Relaxed structures from a DFT study of an O vacancy near the interface of Al2SiO5 on GaN(0001)

They can include metastable forms and reference structures, such as a clean host or a free molecule. Learned potentials proposed many of the starting structures, and made any amorphous part.

A periodic cell (Al60Ga150H8N150O151Si30, charge +2), relaxed in HSE06:
549
Lattice="11.037 11.47 0 -11.92 11.47 0 0.5053 -0.5656 23.5528" pbc="T T T"
N 0.492 1.638 0.014
N -0.279 4.729 0.005
N 4.95 6.282 0.009
N 7.237 8.58 0.032
N -8.318 12.39 0.019
N 3.147 12.394 0.043
N -1.616 19.31 0.038
N 2.704 3.96 0.114
N -3.395 5.535 0.083
N -1.199 7.837 0.102
N -4.249 8.572 0.067
N 0.985 10.134 0.075
N -2.099 10.854 0.107
N 9.382 10.857 0.057
N 0.036 13.133 0.091
N 2.262 15.437 0.074
N -3.84 17.007 0.078
Ga -3.459 12.163 0.54
Ga 8.023 12.186 0.473
Ga -6.518 12.954 0.484
Ga 4.951 12.952 0.496
Ga 7.155 15.177 0.525
Ga 3.187 18.984 0.526
Ga -0.774 2.976 0.632
Ga -1.604 5.995 0.644
Ga -4.79 6.793 0.64
Ga 3.623 7.536 0.566
Ga -5.626 9.813 0.576
Ga 5.856 9.816 0.56
Ga -8.664 10.553 0.579
Ga 2.811 10.56 0.618
Ga -4.339 15.201 0.583
Ga -7.403 15.979 0.594
Ga 4.078 15.97 0.574
Ga 0.984 16.777 0.61
Ga -2.042 17.476 0.606
Ga -5.229 18.284 0.625
Ga 0.16 19.793 0.634
Ga 1.433 5.301 0.664
Ga 0.581 8.33 0.697
Ga -11.813 11.368 0.69
Ga -0.336 11.378 0.749
Ga -9.669 13.653 0.685
Ga 1.815 13.67 0.701
Ga -1.203 14.479 0.691
Ga -2.985 20.536 0.698
Ga -2.551 9.065 0.751
N -3.873 3.732 2.505
N -7.859 7.556 2.526
N -5.632 9.872 2.538
N 5.849 9.877 2.528
N -8.719 10.612 2.542
N -3.449 12.148 2.512
N 8.031 12.157 2.461
N -6.514 12.908 2.472
N 4.956 12.914 2.48
N -4.317 15.205 2.54
N -0.784 2.969 2.58
N 1.429 5.294 2.607
N -1.656 6.035 2.596
N -4.76 6.799 2.596
N 3.611 7.563 2.557
N 0.555 8.335 2.626
N 2.754 10.622 2.577
N -11.822 11.373 2.609
N -9.624 13.653 2.609
N 1.855 13.668 2.627
N -1.221 14.455 2.624
N -7.403 15.96 2.563
N 4.073 15.966 2.552
N 0.988 16.766 2.569
N -2.089 17.506 2.562
N -5.196 18.274 2.583
N 0.126 19.802 2.569
N -2.972 20.564 2.617
N -2.539 9.094 2.666
N -0.351 11.38 2.665
Ga 0.53 1.692 3.236
Ga -2.565 2.46 3.166
Ga 2.753 3.991 3.195
Ga -0.336 4.756 3.22
Ga -3.437 5.514 3.194
Ga -6.536 6.283 3.185
Ga 4.946 6.288 3.172
Ga -4.328 8.582 3.225
Ga 7.158 8.591 3.197
Ga -7.401 9.331 3.179
Ga 4.082 9.343 3.185
Ga -10.476 10.113 3.221
Ga 9.348 10.893 3.201
Ga -5.207 11.648 3.185
Ga 6.277 11.654 3.161
Ga -8.269 12.39 3.188
Ga 3.207 12.399 3.208
Ga -3.003 13.933 3.192
Ga -6.084 14.69 3.172
Ga 5.398 14.695 3.16
Ga 2.311 15.474 3.2
Ga -0.769 16.247 3.226
Ga -3.87 16.999 3.184
Ga 1.444 18.531 3.225
Ga -1.644 19.288 3.214
Ga 1.883 7.064 3.256
Ga -1.21 7.812 3.26
Ga 1.004 10.118 3.262
Ga -2.129 10.889 3.258
Ga 0.096 13.172 3.272
N -2.558 2.465 5.128
N 4.944 6.294 5.131
N 9.358 10.893 5.149
N 6.277 11.657 5.127
N -6.085 14.695 5.134
N 5.391 14.706 5.128
N -3.868 16.998 5.141
N 0.536 1.697 5.18
N 2.74 3.989 5.152
N -0.341 4.759 5.169
N -3.44 5.529 5.16
N -6.536 6.298 5.154
N 1.864 7.068 5.199
N -1.219 7.833 5.21
N -4.328 8.594 5.183
N 7.155 8.597 5.151
N -7.406 9.348 5.152
N 4.07 9.358 5.151
N -10.493 10.123 5.17
N 0.987 10.127 5.209
N -2.118 10.889 5.208
N -5.2 11.646 5.151
N -8.283 12.401 5.152
N 3.19 12.409 5.17
N 0.1 13.169 5.218
N -2.991 13.928 5.151
N 2.299 15.471 5.167
N -0.77 16.238 5.174
N 1.428 18.536 5.174
N -1.654 19.302 5.16
Ga 0.085 -0.086 5.804
Ga 2.307 2.209 5.792
Ga -0.795 2.974 5.782
Ga -3.882 3.736 5.771
Ga 4.507 4.515 5.759
Ga 1.429 5.272 5.793
Ga -1.667 6.035 5.789
Ga -4.775 6.805 5.793
Ga 6.706 6.804 5.757
Ga -7.847 7.57 5.814
Ga 3.644 7.575 5.798
Ga 0.552 8.348 5.843
Ga -2.565 9.099 5.828
Ga 8.924 9.102 5.78
Ga -5.653 9.865 5.807
Ga 5.83 9.872 5.784
Ga -8.727 10.619 5.806
Ga 2.758 10.626 5.832
Ga -0.346 11.386 5.85
Ga -3.443 12.16 5.818
Ga 8.037 12.16 5.785
Ga -6.524 12.92 5.787
Ga 4.954 12.928 5.78
Ga 1.873 13.689 5.822
Ga -1.228 14.455 5.798
Ga -4.317 15.212 5.761
Ga 4.068 15.983 5.781
Ga 0.993 16.756 5.814
Ga -2.101 17.517 5.777
Ga 0.107 19.811 5.809
N -0.789 2.978 7.736
N -3.881 3.74 7.732
N 4.494 4.521 7.711
N 1.429 5.283 7.744
N -1.659 6.043 7.739
N 6.695 6.802 7.707
N 3.639 7.578 7.747
N 8.924 9.1 7.735
N 5.82 9.878 7.742
N 8.044 12.162 7.742
N -6.527 12.925 7.749
N 4.941 12.939 7.735
N -4.313 15.213 7.714
N 4.058 15.994 7.743
N -2.092 17.521 7.721
N 0.069 -0.081 7.763
N 2.296 2.209 7.763
N -4.783 6.821 7.764
N -7.858 7.575 7.778
N 0.556 8.371 7.8
N -2.572 9.1 7.796
N -5.66 9.873 7.78
N -8.74 10.62 7.776
N 2.745 10.629 7.803
N -0.357 11.386 7.819
N -3.438 12.161 7.783
N 1.863 13.694 7.798
N -1.222 14.459 7.754
N 0.992 16.776 7.775
N 0.106 19.83 7.757
Ga -0.331 4.758 8.347
Ga -3.438 5.538 8.322
Ga 7.148 8.584 8.343
Ga -6.097 14.739 8.324
Ga -3.873 17.02 8.294
Ga 0.518 1.697 8.381
Ga -2.547 2.472 8.373
Ga 2.747 4.007 8.372
Ga -6.549 6.293 8.417
Ga 4.937 6.29 8.388
Ga 1.885 7.069 8.384
Ga -1.213 7.83 8.375
Ga -4.343 8.598 8.424
Ga -7.423 9.342 8.427
Ga 4.071 9.339 8.433
Ga -10.523 10.139 8.417
Ga -2.129 10.878 8.444
Ga 9.34 10.87 8.408
Ga -5.207 11.656 8.389
Ga 6.27 11.667 8.352
Ga -8.292 12.405 8.379
Ga 3.199 12.41 8.416
Ga 0.084 13.18 8.406
Ga -2.984 13.958 8.374
Ga 5.377 14.723 8.363
Ga 2.303 15.495 8.407
Ga -0.774 16.248 8.365
Ga 1.41 18.569 8.436
Ga -1.657 19.308 8.368
Ga 0.99 10.15 8.486
N -3.855 17.035 10.22
N -2.531 2.483 10.345
N 2.735 4.004 10.343
N -0.313 4.75 10.302
N -3.425 5.556 10.259
N 1.889 7.07 10.321
N -1.188 7.821 10.318
N 7.129 8.565 10.274
N 6.264 11.694 10.29
N -8.282 12.406 10.348
N -2.969 13.976 10.341
N 5.368 14.746 10.318
N -6.102 14.767 10.26
N -0.759 16.251 10.323
N -1.634 19.298 10.308
N 0.505 1.691 10.355
N -6.561 6.285 10.384
N 4.923 6.269 10.353
N -4.382 8.617 10.432
N -7.433 9.332 10.409
N 4.07 9.314 10.397
N -10.554 10.183 10.381
N -2.169 10.873 10.427
N 9.302 10.855 10.389
N -5.212 11.668 10.382
N 3.202 12.416 10.391
N 0.068 13.179 10.377
N 2.284 15.512 10.39
N 1.385 18.61 10.409
N 0.98 10.187 10.515
Ga -1.648 6.034 10.832
Ga -4.326 15.288 10.822
Ga 2.284 2.212 10.884
Ga -3.882 3.781 10.854
Ga 1.436 5.308 10.923
Ga -4.781 6.779 10.928
Ga 6.705 6.786 10.879
Ga 0.576 8.333 10.946
Ga 5.851 9.876 10.909
Ga 4.973 12.947 10.941
Ga -6.523 12.992 10.874
Ga 1.849 13.699 10.904
Ga -2.109 17.531 10.853
Ga -0.773 2.998 10.971
Ga 4.49 4.515 11.013
Ga -2.556 9.041 11.039
Ga 8.879 9.02 10.998
Ga -5.717 9.914 10.965
Ga -8.775 10.625 10.998
Ga 11.037 11.397 11.028
Ga -3.452 12.217 10.982
Ga 8.005 12.166 10.96
Ga -1.211 14.499 10.978
Ga 4.056 15.988 11.04
Ga 0.973 16.819 10.975
Ga -7.877 7.548 11.118
Ga 3.633 7.533 11.109
Ga 2.825 10.62 11.116
Ga -0.434 11.427 11.067
Ga 0.05 19.892 11.058
H -2.397 8.702 12.528
H -2.935 20.146 12.49
O 6.244 10.197 12.621
O -3.876 3.771 12.711
O -1.668 5.616 12.669
O -4.619 6.393 12.714
O -6.402 13.385 12.689
O -4.344 15.334 12.666
O -2.15 17.163 12.702
O -5.102 17.883 12.668
O 2.281 2.044 12.752
O 1.206 5.474 12.823
O 0.92 8.186 12.768
O -8.787 10.358 12.788
O 5.081 13.25 12.826
O 1.827 13.548 12.775
O -0.353 0.325 12.898
O -0.323 3.126 12.895
O 4.119 4.151 12.882
O 3.55 7.13 12.904
O 3.414 10.577 12.873
O -0.883 11.89 12.913
O 7.958 12.463 12.857
O -3.614 12.571 12.853
O -0.76 14.666 12.874
O 3.789 15.625 12.919
O 0.732 17.048 12.882
O 3.104 18.63 12.896
O -0.096 20.353 12.89
O -6.201 10.402 13.201
Al -0.29 4.819 13.435
Al -3.263 5.393 13.445
Al 6.747 13.664 13.443
Al -4.804 13.801 13.394
Al 0.669 1.72 13.498
Al 0.18 13.257 13.522
Al -7.99 13.701 13.54
Al -0.784 16.343 13.469
Al -3.749 16.889 13.507
Al 3.479 13.666 13.59
Al 2.111 6.71 13.765
O -3.509 10.138 13.94
Al 9.127 11.548 13.875
Al -2.457 11.7 13.924
Al 1.891 17.981 13.901
Si -7.768 10.714 13.957
Si 6.595 9.966 14.133
Si 0.54 8.888 14.179
O 8.311 9.922 14.157
Al 6.258 6.964 14.272
Si 4.173 4.726 14.418
Al -4.998 7.004 14.362
O -0.993 9.116 14.447
Si -5.108 10.067 14.421
O 1.42 10.215 14.391
Si 2.946 10.816 14.38
O -7.922 12.222 14.42
Si -0.094 20.142 14.446
Si 3.998 16.146 14.465
O -3.224 7.08 14.577
O 5.998 8.589 14.696
O 3.052 12.389 14.723
O -3.925 18.339 14.706
O 5.467 5.528 14.832
O -5.433 8.567 14.815
Al -2.635 8.715 14.811
O -3.168 15.848 14.823
O -2.817 4.543 14.9
O -5.799 5.554 14.875
O 0.922 18.984 14.986
O -1.434 19.384 14.969
O 2.879 5.511 15.077
O 1.099 7.585 15.073
O 6.958 13.742 15.133
O -4.977 13.902 15.069
O 3.871 14.634 15.11
O -7.958 14.678 15.096
O 2.636 16.839 15.094
Al -3.136 19.849 15.069
O 0.898 1.572 15.163
O -0.3 5.295 15.192
O 6.18 11.103 15.169
O 0.302 13.099 15.186
O -0.749 16.641 15.248
O -7.963 9.894 15.337
O 9.461 12.099 15.459
O -2.352 12.256 15.518
O -5.356 11.126 15.553
O 0.085 21.392 15.648
O 3.641 10.248 15.802
Si -1.723 4.859 15.947
Si -2.182 16.138 15.989
Al -0.495 18.178 16.338
Al 0.111 6.786 16.441
O -2.896 9.322 16.386
Al 0.923 0.528 16.492
O 8.731 9.098 16.595
Al 0.73 12.314 16.599
Si 6.357 13.801 16.586
Si -5.335 14.005 16.576
O -1.336 3.427 16.68
Al 5.304 10.954 16.652
Al 9.108 13.156 16.712
Al 3.365 13.721 16.658
Al -8.419 13.837 16.715
O 5.021 12.861 16.806
O -1.824 14.754 16.797
O 1.848 3.423 16.938
O -1.746 6.142 16.946
Al -8.351 10.53 16.903
O 0.854 10.581 16.85
O 1.329 14.915 16.875
Al 2.338 16.402 16.945
O -2.275 17.473 16.949
Al 2.814 5.05 16.954
O -9.242 12.126 16.956
O -6.68 13.118 16.951
Al -2.431 12.859 17.102
Al -5.629 11.506 17.18
O 6.201 15.249 17.212
O 2.361 12.41 17.307
O -5.213 15.394 17.306
O 0.993 17.582 17.254
Si 0.122 20.836 17.256
O 1.454 6.145 17.402
O -0.284 8.196 17.384
Al 2.739 10.598 17.358
O -4.341 12.9 17.51
O 7.513 13.022 17.533
O -0.623 19.503 17.536
Al 0.264 3.238 17.585
O -9.318 9.097 17.631
Al -0.189 14.689 17.616
O 3.419 17.93 17.611
O -0.285 1.482 17.731
O 4.024 3.874 17.707
O 3.865 6.576 17.675
O 6.655 6.677 17.719
O 3.595 15.21 17.688
O -4.752 6.731 17.757
O 6.609 10.022 17.821
Si -3.144 9.672 17.895
O -0.512 12.857 17.883
Si 0.46 9.45 17.96
Si 8.206 9.526 18.019
O -7.041 10.761 18.045
O -0.295 22.227 17.971
O -4.724 10.128 18.081
Al -3.022 6.683 18.236
O 2.076 9.033 18.169
O 4.288 10.739 18.175
O -2.437 11.198 18.241
Al -3.56 18.029 18.246
Al 1.906 18.765 18.252
Al 2.405 7.298 18.45
Si -6.199 6.742 18.456
Si 5.287 6.86 18.526
O 9 10.832 18.616
Al 5.12 15.42 18.575
Al -6.376 15.548 18.618
O -2.841 8.365 18.782
O 8.378 8.199 18.946
O -0.162 4.11 19.004
O -0.581 15.577 19.045
Al 10.418 11.655 19.052
O -2.687 13.929 19.131
O -6.618 8.146 19.157
Al -6.083 9.782 19.163
Al 5.465 10.006 19.236
O -0.147 10.237 19.195
O -2.615 5.283 19.262
O 4.945 8.267 19.254
Al -1.07 11.674 19.264
O -3.122 16.636 19.273
Al 7.173 13.135 19.408
O -2.285 2.556 19.489
Al -4.318 13.284 19.499
O 4.902 16.934 19.502
Si -1.653 4.084 19.636
O 5.313 5.567 19.572
O 5.804 14.2 19.627
Si -2.113 15.453 19.559
O -5.711 14.306 19.67
O 1.657 18.472 19.909
O 2.054 6.943 20.046
O 6.637 11.52 19.988
O -4.674 11.709 20.179
O -0.687 0.891 20.754
O -1.205 12.39 20.932
O -6.067 9.94 20.962
O 5.336 9.994 21.087
O -1.237 3.808 21.249
O -10.247 11.035 21.156
O -1.713 15.181 21.179
O 1.897 16.193 21.239
O 1.474 2.565 21.319
O -2.084 7.222 21.346
O -5.137 7.45 21.318
O -8.539 9.047 21.329
O -3.428 9.748 21.341
O 1.306 11.089 21.338
O 7.271 13.424 21.346
O -4.09 13.746 21.315
O 1.014 14.03 21.323
O -2.524 18.7 21.322
O 2.33 4.734 21.353
O 6.31 7.5 21.37
O 2.895 9.014 21.397
O 8.022 9.803 21.355
O -7.271 14.148 21.44
O 4.196 14.107 21.395
O -0.072 17.514 21.434
Si 1.936 17.834 21.382
O -0.223 20.113 21.378
Al -1.977 2.127 21.461
Al -5.834 5.831 21.494
Al 5.608 5.899 21.541
O 0.351 6.046 21.532
Si 2.365 6.371 21.52
O 4.005 6.693 21.538
O 0.2 8.656 21.489
Si -4.678 10.734 21.471
Si 6.75 10.762 21.485
Si 5.836 14.378 21.498
Si -5.639 14.484 21.536
O 6.267 15.929 21.473
O -5.24 16.031 21.527
O 3.587 18.134 21.452
Al -6.878 8.402 21.572
Al 4.58 8.434 21.583
Al 0.061 15.686 21.562
Al 0.871 0.977 21.701
Al 0.515 4.232 21.661
Al -3.552 8.052 21.731
Al 7.922 8.084 21.664
Al -2.393 13.595 21.688
Al 3.083 3.227 21.823
Si -9.964 9.572 21.771
Al 0.427 12.464 21.794
Al 2.64 14.69 21.779
Si -1.032 18.772 21.838
Si -0.602 7.308 21.904
Si 1.5 9.584 21.856
H -2.924 5.002 22.618
H -1.589 10.206 22.643
H 9.88 10.213 22.593
H -7.856 11.837 22.554
H 3.595 11.821 22.578
H -3.402 16.454 22.613
N -4.73 11.094 23.239
N 6.738 11.11 23.252
N 1.879 17.992 23.331
N -1.973 1.912 23.38
N 2.305 6.526 23.413
N 5.891 14.144 23.407
N -5.576 14.155 23.415
N -6.007 5.702 23.513
N -6.846 8.731 23.489
N 4.619 8.74 23.527
N -9.977 9.57 23.543
N -2.433 13.381 23.522
N -0.229 15.636 23.494
